{"compound": "Si on Hf's site near the interface of amorphous HfO2 on amorphous InGaZn4O7", "system": "1.2 Å into the amorphous HfO2 from interface 1, at a site bonded to 5 O", "method": "DFT-HSE06", "remark": "one site in one model; shallow levels aren't counted; includes a wider rearrangement of the stack", "stable charge q between the valence and conduction band edges of a-InGaZn4O7 [e]": 0.00}